At the DFT (PBEsol) level, NbAgCo3Ni (space group R3m) shows a ΔH_mix relative to NbAgCo4 (F-43m) and NbAgNi4 (F-43m) of 6.085 meV/atom, a Hill-averaged Poisson ratio of 0.297, an aggregate compressional wave velocity VP of 6.007 km s⁻¹, a transverse wave speed cT in a polycrystalline solid of 3.229 km s⁻¹ and a Debye temperature from elastic constants of 466.1 K.